DFT results

ScRhSnAl4 (P4/mmm, #123), -1% equibiaxial strain in (100)
functional: HSE06
volume: 17.6 Å³ per atom